Calculations on the (041) LaNi4Si surface in Cmmm, orthorhombic (nonmagnetic calculation) with r2SCAN meta-GGA yield an E_vac − EF of 3.60 eV.
Calculations on Al5As3S3 in Pmm2 with HSE06 hybrid DFT yield a theoretical energy band gap of 2.25 eV.
Calculations on the (0001) AgSn2Te3 surface in P-3m1, trigonal with r2SCAN+rVV10 yield a surface energy per unit area of 0.53 J m-2.
With r2SCAN, averaged at 300 K, over all directions, we obtain for Sr3CdS4 in P-43m, cubic a mean hole effective mass mh* of 10.44 mₑ.
Calculations on the (10-1) LiSiF5 surface in C2/c, monoclinic with r2SCAN+rVV10 yield a surface energy per unit area of 0.47 J m-2.
With r2SCAN meta-GGA, we obtain for TiF in Fm-3m, cubic a V/N of 13.0 Å3/atom.
With r2SCAN+U, we obtain for johannsenite (CaMnSi2O6) an E_form of -3.04 eV/atom. In experiments on it, the formation enthalpy is -2947.2 kJ/mol (clinopyroxene, 298 K).
With r2SCAN meta-GGA, we obtain for Y2Ir2Ga in C2/c, monoclinic a V/N of 20.3 Å3/atom.
Calculations on a dilute Au solute in ScZr5N6 in C2/m, monoclinic with r2SCAN meta-GGA yield an Au solution enthalpy of 3.38 eV, an Au dissolution enthalpy under solute-saturated conditions of 3.38 eV and a change in crystal volume on incorporating a single gold impurity of 4.2 Å³.
With r2SCAN meta-GGA, we obtain for HoPtSi in Pnma, orthorhombic (remark: 4f moments left out) a total magnetic moment per atom of 0.00 μ_B/atom.
With r2SCAN meta-GGA, we obtain for the (11-21) Zr3Cu4Si2 surface in P-62m, hexagonal a ΔE_Cl* (r2SCAN) of -2.73 eV, an OH adsorption energy (r2SCAN) of -2.30 eV and an atomic chlorine adsorption energy minus OH adsorption energy from the r²SCAN meta-GGA of -0.42 eV.
With r2SCAN meta-GGA, we obtain for the (02-21) surface of Cu4TiTe4 in R3m a surface energy per unit area of 0.40 J m-2.
With r2SCAN+D4, we obtain for Ge2As2Te5 in P-3m1, trigonal a ρ of 6.28 g/cc and an energy above the lowest-energy combination of other phases of 39 meV atom⁻¹. When it is measured, the density is 6.3 g/cm³ (trigonal, X-ray density).
Calculations on Heusler TmPd2In with r2SCAN meta-GGA yield an E_form of -0.92 eV/atom.
Calculations on Hf4NbN5 in I4/m, tetragonal with r2SCAN meta-GGA yield a bulk elastic modulus of 287 GPa.
With r2SCAN+U, we obtain for Magnéli phase V4O7 (face: (0 1 1)) an OER overpotential of 1.37 V, a free energy change from *OH to *O of 0.29 eV and an OH adsorption free energy of 0.07 eV.